DD-r2SCAN predicts that a complex of the nitrogen interstitial and the hydrogen interstitial in baddeleyite-type hafnium(IV) oxide (in its lowest form at each charge) (remark: the pair may not be bound; the supercell may bias an open shell's anisotropy; not checked against measurements) has a lowest principal elastic dipole moment at charge +3 and EF = Ev (positive sign: defect expands the lattice) of 2.7 eV, a P2 (principal elastic dipole components ordered P1 ≤ P2 ≤ P3, positive = expansive), q = +3, EF = E_VBM of 11.4 eV and a P_max(q = +3, EF = E_VBM), largest eigenvalue of the elastic dipole tensor (positive = expansion) of 16.9 eV.
CCSD(T)//ωB97X-D3(BJ) gives O-atom loss on electron ionization of gaseous SbO2(OH) (products: SbO(OH)⁺ + O + 2 e⁻) (remark: not checked against measurements) a 0 K thermochemical threshold energy of 12.23 eV.
r2SCAN+rVV10 predicts that Ru_2/NH-TiN(111) (full NH layer on the next N sites) (unreacted with the surface) (remark: this method missed its lab check; rests on an intact structure that is metastable against reacting with the surface; an idealized termination) has an energy of the heaped or upright form less the flat-lying form of -0.49 eV.
r2SCAN gives a suspended (110)-oriented film, 1.88 nm in thickness, of cubic columbium (Nb) (Im-3m) (8 atomic layers, 300 K, current along [1-1-1], by projection on atomic spheres) a fraction of the ballistic conductance carried by layer 1 from the top of 13.0 %, a fraction of the ballistic conductance carried by layer 2 from the top of 10.2 %, a fraction of the ballistic conductance carried by layer 3 from the top of 13.0 % and a fraction of the ballistic conductance carried by layer 4 from the top of 13.8 %.